DFT results

Calculations on anti-ThCr2Si2-type Er2BiO2 (space group I4/mmm) with HSEsol yield a DOS within ~0.2 eV of EF of 0.094 states/eV per atom, a near-EF spin polarization of 0.02 % and a maximum local spin moment of 2.963 μ_B.
With DFT-PBEsol, we obtain for ScZrCu6 (space group P4/mmm) a DOS within ~0.2 eV of EF of 0.883 states/eV per atom.
With r²SCAN+SOC, we obtain for Ta4V2C3 (space group P3m1) a DOS within ~0.2 eV of EF of 0.308 states/eV per atom.
Calculations on VO3 (space group P6_322) with DFT-r2SCAN yield a DOS within ~0.2 eV of EF of 0.321 states/eV per atom, a near-EF spin polarization of -100 % and a maximum local spin moment of 0.422 μ_B.
With DFT-r2SCAN, we obtain for PtPd2Cu (space group P4/mmm) a DOS within ~0.2 eV of EF of 0.893 states/eV per atom, an avg. Fermi velocity vF of 4.063 10⁵ m/s, a direction-averaged Drude plasma frequency of 6.780 eV, a bare in-plane plasma frequency ωp,ab of 6.591 eV, an intraband plasma frequency ωp (E ∥ c) of 7.142 eV and a ρ × λ (directional average) of 6.214 10⁻¹⁶ Ω m².
With optB88-vdW, we obtain for PdAu2Sn4 (space group R-3m) ([0001] axis strained by +3%, remaining dimensions unchanged) a DOS within ~0.2 eV of EF of 0.454 states/eV per atom, a strain-induced change in total energy of 4.921 meV/atom and a uniaxial stress σ (positive in tension) of 2.083 GPa.
With DFT-r2SCAN, we obtain for HfTe (space group P-6m2) (at p = 8 GPa) a DOS within ~0.2 eV of EF of 0.101 states/eV per atom.
With DFT-r2SCAN, we obtain for VSi2 (space group Fddd) (with the lattice vectors of TiSi2) a DOS within ~0.2 eV of EF of 0.520 states/eV per atom.
Calculations on Mg3Sc2Au2Zn (space group P-4m2) with OFR2 yield a DOS within ~0.2 eV of EF of 0.495 states/eV per atom.
Calculations on CaRu2GeAs (space group I4mm) (on the lattice of SrRu2GeAs) with DFT-HSE06 yield a DOS within ~0.2 eV of EF of 0.408 states/eV per atom.
Calculations on Ta2CrFe (space group Fm-3m) ((001) plane strained biaxially by +3%, remaining dimensions unchanged) with DFT (LDA) yield a DOS within ~0.2 eV of EF of 0.593 states/eV per atom, an avg. Fermi velocity vF of 2.703 10⁵ m/s, a strain-induced change in total energy of 45.57 meV/atom and a mean in-plane stress (negative in compression) of 16.71 GPa.
With DFT (LDA), we obtain for MnIrGa (space group I4mm) (remark: not the ground state) a DOS within ~0.2 eV of EF of 0.836 states/eV per atom, an avg. Fermi velocity vF of 2.538 10⁵ m/s, a near-EF spin polarization of 30.34 % and a maximum local spin moment of 1.163 μ_B.
Calculations on Ca3Hg2Ga (space group P4/mmm) (with the lattice vectors of Ca3Ag2Ga) with mBEEF yield a DOS within ~0.2 eV of EF of 0.451 states/eV per atom.
Calculations on Mo2AuC (space group P6_3/mmc) (with the lattice vectors of Nb2AuC) with r²SCAN+SOC yield a DOS within ~0.2 eV of EF of 0.677 states/eV per atom.
Calculations on SrAg2GaGe (space group I4mm) with AM05 yield a DOS within ~0.2 eV of EF of 0.395 states/eV per atom.
Calculations on W3VCN (space group Imm2) ((010) plane strained biaxially by +3%, remaining dimensions unchanged) with DFT-PBEsol yield a DOS within ~0.2 eV of EF of 0.453 states/eV per atom, a strain-induced change in total energy of 48.81 meV/atom and a mean in-plane stress (negative in compression) of 20.64 GPa.
Calculations on Pd2CuZn5 (space group I4/mmm) with SG4 yield a DOS within ~0.2 eV of EF of 0.325 states/eV per atom.
Calculations on SrSiSn3 (space group Fmm2) with DFT-PBEsol (remark: doubtful) yield a DOS within ~0.2 eV of EF of 0.382 states/eV per atom.
Calculations on HgS (space group Fm-3m) (with the lattice vectors of PbS) with DFT-r2SCAN yield a DOS within ~0.2 eV of EF of 0.602 states/eV per atom and an avg. Fermi velocity vF of 3.929 10⁵ m/s.
Calculations on LaPt2CuSi2 (space group P-3m1) with HISS yield a DOS within ~0.2 eV of EF of 0.368 states/eV per atom.
Calculations on HfPdAgAl (space group F-43m) with rMS-RPBEl yield a DOS within ~0.2 eV of EF of 0.390 states/eV per atom and an avg. Fermi velocity vF of 5.381 10⁵ m/s.
Calculations on FePt4 (space group I4/m) with BLYP yield a DOS within ~0.2 eV of EF of 1.291 states/eV per atom, a near-EF spin polarization of -18.30 % and a maximum local spin moment of 3.158 μ_B.
Calculations on IrAg3 (space group Cmmm) with vdW-DF3-opt2 yield a DOS within ~0.2 eV of EF of 0.715 states/eV per atom and an avg. Fermi velocity vF of 3.982 10⁵ m/s.
Calculations on W6PtAl (space group Pm-3) (on the lattice of Nb6PtAl) with DFT-HSE06 yield a DOS within ~0.2 eV of EF of 0.282 states/eV per atom.